Computed values

orthorhombic CO2 in Pna2_1, no. 33 by HSE06 hybrid DFT (remark: doubtful: it includes the strain energy of another functional's geometry) -> formation enthalpy -0.94 eV/atom
orthorhombic SiC in Pnnm, no. 58 by DFT (PBEsol) -> formation enthalpy 0.09 eV/atom; vs expt.: SiC (phase not stated): formation enthalpy = -65.3 kJ/mol (298 K)
tetragonal CaAg2AlS4 in I-42m, no. 121 by SevenNet-0 (machine-learned potential) -> formation enthalpy -0.84 eV/atom
monoclinic Ga4N3Sb in Pm, no. 6 by DFT-LDA -> formation enthalpy -0.27 eV/atom
tetragonal Ca3GaN3 in P4/mmm, no. 123 by MS0 -> formation enthalpy -0.73 eV/atom
orthorhombic Ge3Pb3C2 in Pmm2, no. 25 by DFT-LDA -> formation enthalpy 0.57 eV/atom
monoclinic AgLiMgO2 in C2/m, no. 12 by HSE06 hybrid DFT -> formation enthalpy -1.47 eV/atom
VNO in P21/c by DFT-LDA -> formation enthalpy -1.65 eV/atom
orthorhombic Ti2WAl3 in Cmmm, no. 65 by r2SCAN meta-GGA -> formation enthalpy -0.33 eV/atom
SrLiBi in I41md by DFT-LDA (remark: doubtful: it includes the strain energy of another functional's geometry) -> formation enthalpy -0.78 eV/atom
rhombohedral In2B2P3Sb in R3m, no. 160 by DFT-LDA -> formation enthalpy 0.13 eV/atom
tetragonal CdIn2GeN4 in I-42m, no. 121 by r2SCAN+rVV10+SOC -> formation enthalpy -0.14 eV/atom
orthorhombic Ni5Sn in Cmmm, no. 65 by MACE-MPA-0 (machine-learned potential) -> formation enthalpy -0.09 eV/atom
Al2TeSeAt2 in P-1 by r2SCAN+D4 (remark: doubtful: it includes the strain energy of another functional's geometry) -> formation enthalpy -0.78 eV/atom
tetragonal Ti2TaSi2 in P4/mbm, no. 127 by DFT-LDA -> formation enthalpy -0.82 eV/atom
hexagonal W4Cu3 in P6/mmm, no. 191 by r2SCAN meta-GGA -> formation enthalpy 0.32 eV/atom